Formula	Method	Remark	Hole barrier [eV]
amorphous Hf<sub>0.7</sub>Ta<sub>0.3</sub>O<sub>2.15</sub>/4H-SiC stack	r2SCAN with hybrid band edges	a learned potential made the glass	2.064
amorphous Si<sub>0.7</sub>La<sub>0.3</sub>O<sub>1.85</sub>/4H-SiC stack	r2SCAN with hybrid band edges	a learned potential made the glass	2.492
crystalline NbRu on amorphous ZrO2	r2SCAN with HSE06 band edges	a learned potential made the glass; doubtful	3.847
TaTi gate on amorphous SiO<sub>2</sub>	r2SCAN with HSE06 band edges	a learned potential made the glass; doubtful	5.327
amorphous Zr<sub>0.6</sub>La<sub>0.4</sub>O<sub>1.1</sub>N<sub>0.47</sub>/GaN stack	r2SCAN with hybrid band edges	a learned potential made the glass	-0.295
crystalline Ti3Os on amorphous HfO2 with 4.5 O/nm² between them	r2SCAN with HSE06 band edges	a learned potential made the glass; doubtful	4.194
amorphous CaZrO<sub>3</sub>/4H-SiC stack	r2SCAN with hybrid band edges	a learned potential made the glass	2.539
amorphous Ti<sub>0.8</sub>Ba<sub>0.2</sub>O<sub>1.8</sub>/GaN stack	r2SCAN with hybrid band edges	a learned potential made the glass	0.827
crystalline Pt<sub>3</sub>W gate on amorphous ZrO<sub>2</sub>, interfacial oxygen 2 nm⁻²	r2SCAN with HSE06 band edges	a learned potential made the glass; doubtful	2.838
amorphous Hf<sub>0.7</sub>Sc<sub>0.3</sub>O<sub>1.85</sub>/4H-SiC stack	r2SCAN with hybrid band edges	a learned potential made the glass	2.206
amorphous Be0.7Hf0.3O1.3 on 4H-SiC	r2SCAN with hybrid band edges	a learned potential made the glass	2.67
amorphous Nb<sub>0.6</sub>Sc<sub>0.4</sub>O<sub>2.1</sub>/GaN stack	r2SCAN with hybrid band edges	a learned potential made the glass	1.044
cubic PbS(100) contacted by rutile-type RuO<sub>2</sub>(100)	r2SCAN+rVV10 with HSE06 band edges	this method failed a lab check: a barrier's change between two metals on one substrate	-0.22
amorphous Sr<sub>0.8</sub>Si<sub>0.2</sub>O<sub>1.2</sub>/4H-SiC stack	r2SCAN with hybrid band edges	a learned potential made the glass	2.204
crystalline HfWC<sub>2</sub> gate on amorphous HfO<sub>2</sub>	r2SCAN with HSE06 band edges	a learned potential made the glass; doubtful	3.899
amorphous Be<sub>2</sub>Y<sub>2</sub>O<sub>5</sub>/GaN stack	r2SCAN with hybrid band edges	a learned potential made the glass	1.489